Computed values

- (NH4)2NaGaF6 [Fm-3m]: r²SCAN second-order elastic constant C11 67.9 GPa, second-order elastic constant C12 33.1 GPa, second-order elastic constant C44 18.7 GPa
- orthorhombic TaSbO4 [Pnna]: r²SCAN hole effective mass along the c axis 2.8 m_0, hole effective mass along the b axis 3.0 m_0, mh* along a 3.2 m_0